DFT results

formula, symmetry, case, functional, result, experiment
Zn₇S₄Te₃, No. 160, -, HSE06 hybrid DFT, calculated width of the largest electronic gap close to E_F 1.108 eV; calculated E_LUMO − E_HOMO 1.108 eV, -
Heusler LiNi₂Ge, No. 225, "neutral Ni-on-Ge antisite, 32 atoms per supercell, pure elements as reference", DFT (PBEsol), defect formation energy 1.82 eV, -
B1 ZnSe, -, -, DFT (PBEsol), reflectance R at λ = 589 nm 32.31 %; real refractive index (589 nm) 3.610; absorption index k at 589 nm 0.285; real refractive index (193 nm) 1.054; absorption index k at 193 nm 2.087, ZnSe (F-43m): refractive index = 2.4 (at 2500 nm)
Au₄Sn₃Sb, No. 25, -, DFT (PBEsol), formation energy from the elements -0.15 eV/atom, -